Ge3N4, (0001) film, about 8 Å thick, with Sb for the outermost N / DFT-PBE / CBM depth below vacuum: 4.42 eV
SnGe2N4(010) slab in P21/m, No. 11, 4.8 Å film / PBE0@PBE / CBM depth below vacuum: 5.68 eV
alpha-SnS in Pnma, (010) surface, 4.0 Å film / DFT-PBE / CBM depth below vacuum: 3.81 eV [measured: SnS (Pnma): electron affinity 3.65 eV (single crystal, 300 K, XPS and IPES)]
3C-carborundum(110) slab in F-43m, No. 216, 13.9 Å film, hydrogen-capped / DFT (LDA) / CBM depth below vacuum: 3.34 eV
In2SeS in Pmn21, (100) surface, 6.1 Å film / DFT-PBEsol / CBM depth below vacuum: 4.75 eV
TeO2 in P43212, (001) surface, 7.4 Å film / PBE+D3 / CBM depth below vacuum: 2.71 eV
BN, Al substituting for B in a sheet, 1 in 16 / DFT (LDA) (remark: doubtful) / CBM depth below vacuum: 2.30 eV
GeSi2C2Sn(010) slab in Cm, No. 8, 6.9 Å film / DFT-r2SCAN / CBM depth below vacuum: 4.56 eV